Calculations on CH3C(O)O_ads on iridium (111) with rev-vdW-DF2 yield a shortest bond from adsorbate O to surface Ir of 2.09 Å, a longest C-H bond length within the adsorbate of 1.10 Å, a C-C bond length within the adsorbate of 1.50 Å and a C-O bond length within the adsorbate of 1.27 Å.